Calculated properties

Q: What does DFT-r2SCAN give for Li2CdGeS4 in Pmn21 (at 600 K)?
A: The cubic forces at classical thermal displacements percent of harmonic is 30, the four phonon percent of heat carrying phonons scattering is 19 and the tunnelling percent of conductivity is 8.

Q: What does DFT-r2SCAN give for Zr<sub>2</sub>Pt<sub>2</sub>GaSb in I-42d (T/K = 600)?
A: The cubic forces at classical thermal displacements percent of harmonic is 19, the four phonon percent of heat carrying phonons scattering is 8 and the tunnelling percent of conductivity is 6.

Task: estimate the DFT-r2SCAN result for Ca<sub>2</sub>GaNbO<sub>6</sub> in P2<sub>1</sub>/c (T/K = 600).
Answer: cubic forces at classical thermal displacements percent of harmonic 20, four phonon percent of heat carrying phonons scattering 13 and tunnelling percent of conductivity 31

Task: estimate the r²SCAN+rVV10 result for SmOBr in P4/nmm (T/K = 300).
Answer: cubic forces at classical thermal displacements percent of harmonic 14, four phonon percent of heat carrying phonons scattering 9 and tunnelling percent of conductivity 2